First-principles data

| crystal | case | functional | remark | change in n-type Schottky barrier height, ΔSBH_n (positive with rising EWF) [eV] |
|---|---|---|---|---|
| O_i in a supercell of m-HfO2(010) between Mo(110) electrode slabs | m-HfO2, interface 1, distance to outer electrode plane 3.5 Å, defect density 9.4×10¹³/cm² | HSE06 hybrid DFT | one site in one model; the defect moves or rebonds away from this site; only its sign was checked against measurements | 0.07 |
| N_O in a stack of (010)-oriented m-HfO2 between (001)-oriented TiN electrodes with an O excess of 3.7 nm⁻² | in monoclinic HfO2, 4.3 Å from the outermost electrode layer at interface 1, site with 3 Hf nearest neighbours, areal density 9.4×10¹³ cm⁻² | r2SCAN meta-GGA | one site in one model; only its sign was checked against measurements | 0.15 |
| H on O's site in a stack of amorphous ZrO2 between TiN(001) electrodes with 5.2 more O per nm² | 1.9 Å from the outermost atomic plane of the electrode at interface 1, coordinated by 1 Ti and 2 Zr, 8.6×10¹³ cm⁻² | HSE06 hybrid DFT | one site in one model; includes a wider rearrangement of the stack; only its sign was checked against measurements | -0.16 |
| substitutional Si_Ti in the a-Al2O3-based stack between TiN(001) electrodes, O excess 5.2 nm⁻² | 1.0 Å from the outermost atomic plane of the electrode at interface 1, coordinated by 5 N and 1 O, 8.6×10¹³ cm⁻² | HSE06 hybrid DFT | one site in one model; the defect moves or rebonds away from this site; another form of the defect shifts it differently; only its sign was checked against measurements | -0.26 |